formula & space group & method & remark & result \\
\hline
Cs2TiIBr4Cl & I4mm & MS1 & - & hole eff. mass (directional harmonic avg.) 1.070 m_0 \\
ordered ZnGe$_{0.5}$Si$_{0.5}$As$_2$ & #121 & HISS & - & hole eff. mass (directional harmonic avg.) 0.169 m_0 \\
GaAl$_4$BN$_6$ & #8 & r2SCAN meta-GGA & - & hole eff. mass (directional harmonic avg.) 0.748 m_0 \\
Mg2ZnCd3O6 & P1 & DFT (PBEsol) & - & hole eff. mass (directional harmonic avg.) 0.517 m_0; arithmetic mean of the Voigt and Reuss shear moduli 27.76 GPa; Young's modulus (Voigt–Reuss–Hill average) 77.04 GPa; ω$_{max}$(Γ) of the simulation cell 547.8 cm⁻¹; energy of mixing ΔE$_{mix}$ (reference states: MgZn$_2$O$_3$ and MgCd$_2$O$_3$, both in space group Cc) 9.509 meV atom⁻¹; VRH Poisson's ratio 0.388 \\
TlNbO$_4$ & #13 & r2SCAN+D3(BJ) & doubtful & hole eff. mass (directional harmonic avg.) 1.384 m_0 \\
Rb2ZrClBr5 & I4mm & r2SCAN+rVV10+SOC & - & hole eff. mass (directional harmonic avg.) 1.018 m_0 \\
ordered Mg$_{0.6}$Zn$_{0.4}$O & #166 & LMBJ & - & hole eff. mass (directional harmonic avg.) 1.462 m_0 \\
CaCdNH & #186 & PBEsol+D3(BJ)-ATM & - & hole eff. mass (directional harmonic avg.) 0.757 m_0; arithmetic mean of the Voigt and Reuss shear moduli 44.13 GPa; Young's modulus (Voigt–Reuss–Hill average) 109.9 GPa; C$_{11}$ 161.2 GPa; C$_{12}$ 43.19 GPa \\